{"formula": "L10 AuCu", "sg": "P4/mmm, No. 123", "case": "Ti at the Cu position, 1 in 16", "xc": "GGA-PBEsol", "substitution energy [eV]": -0.74}
{"formula": "LiZnBO3", "sg": "P-1", "case": "Si substituting for B (site 2 of 2), 1 in 8", "xc": "GGA-PBEsol", "substitution energy [eV]": 1.33}
{"formula": "Cu1 Hf1 Sn1", "sg": "P63mc, No. 186", "case": "Zr at the Hf position, 1 in 12", "xc": "r2SCAN-L", "remark": "doubtful: it includes the strain energy of another functional's geometry", "substitution energy [eV]": -0.40}
{"formula": "Al1 Ni4 U1", "sg": "F-43m, No. 216", "case": "Tl at the Al position, 1 in 4", "xc": "HSE", "substitution energy [eV]": 1.39}
{"formula": "Al2 Co2 Ir1 Mn2 Rh1", "sg": "P-4m2, No. 115", "case": "Ru at the Ir position, 1 in 4", "xc": "GGA-PBEsol", "substitution energy [eV]": 0.60}
{"formula": "CdGeN2", "sg": "I-42d", "case": "Ga substituting for Cd, 1 in 10", "xc": "LDA", "remark": "doubtful: it includes the strain energy of another functional's geometry", "substitution energy [eV]": -0.37}
{"formula": "Ga4P2AsSb", "sg": "Pm", "case": "Sn substituting for As, 1 in 4", "xc": "GGA-PBEsol", "remark": "doubtful", "substitution energy [eV]": 1.20}
{"formula": "Ge2 Sc1", "sg": "Cmcm, No. 63", "case": "As at the Ge position (next to 2 Ge and 6 Sc), 1 in 36", "xc": "r2SCAN+SOC", "remark": "doubtful: it includes the strain energy of another functional's geometry", "substitution energy [eV]": -0.63}
{"formula": "delafossite ScCuO2", "sg": "R-3m, No. 166", "case": "Ge at the Cu position, 1 in 7", "xc": "r2SCAN+rVV10", "remark": "doubtful: it includes the strain energy of another functional's geometry", "substitution energy [eV]": 1.31}
{"formula": "Al5 W1", "sg": "C2/c, No. 15", "case": "Mo at the W position, 1 in 6", "xc": "SevenNet-0 (machine-learned potential)", "substitution energy [eV]": -0.45}
{"formula": "Sb3 Te4 Y8", "sg": "C2/m, No. 12", "case": "S at the Te position (site 3 of 3), 1 in 8", "xc": "LDA", "remark": "doubtful: it includes the strain energy of another functional's geometry", "substitution energy [eV]": -1.48}
{"formula": "Mg4 N8 Ta3 Ti1", "sg": "R-3m, No. 166", "case": "O at the N position (next to 3 Mg, 2 Ta and 1 Ti), 1 in 16", "xc": "HSE", "remark": "doubtful: the cell isn't fully relaxed", "substitution energy [eV]": -1.90}
{"formula": "Al7P2AsSb4", "sg": "R3m", "case": "Si substituting for Sb (site 1 of 4), 1 in 16", "xc": "N12", "remark": "doubtful: it includes the strain energy of another functional's geometry", "substitution energy [eV]": 0.72}
{"formula": "Ca1 Cu6 Mg6", "sg": "C2/m, No. 12", "case": "Fe at the Cu position (site 2 of 2), 1 in 12", "xc": "r²SCAN", "substitution energy [eV]": 0.74}
{"formula": "Ca2 Ge3 Pd4 Zn1", "sg": "P-4m2, No. 115", "case": "In at the Pd position (site 1 of 3), 1 in 16", "xc": "HSE", "substitution energy [eV]": 1.27}
{"formula": "zinc blende MgSe", "case": "Te at the Mg position, 1 in 27", "xc": "PET-OMat-S (machine-learned potential)", "substitution energy [eV]": 3.81}